DFT results

According to r²SCAN, LiBe₂AlP₂Se (P6₃, hexagonal) has a bulk modulus B0 of 79 GPa.
According to a fit to the RPA's screening (on r2SCAN's bands), zinc aluminum selenide (ZnAl₂Se₄) (Fd3̄m, cubic) has an inverse screening length of 1.24 Å⁻¹.
At the r²SCAN level, AgGeAsO₆ (P312, trigonal) shows a largest site-resolved magnetic moment of 0.69 μ_B, a magnetisation μ0M of 0.00 T and an E(lowest non-FM order) − E(FM) of -98 meV per magnetic atom.
At the r2SCAN+rVV10 level, titanium diselenide (TiSe₂) (Fd3̄m, cubic) shows a bulk modulus B0 of 51 GPa.
At the r2SCAN+U+rVV10 level, CuNbO₃ (R3c, rhombohedral) shows a modulus of rigidity of 41 GPa and a Young's modulus of elasticity of 115 GPa.
At the r2SCAN+rVV10 level, Ga₃P₄ (C2, monoclinic) shows a D_calc of 3.96 g/cm³, an energy above the convex hull of competing phases of 64 meV atom⁻¹ and a cohesive energy of 3.70 eV per atom.
At the r2SCAN+rVV10 level, P₃O₇ (Pnma, orthorhombic) shows a magnetic moment per atom of 0.00 Bohr magnetons per atom.
According to r²SCAN, Li₂BiIO₆ (R3̄, rhombohedral) has a D_calc of 6.10 g/cm³ and a cohesive energy of 3.59 eV per atom.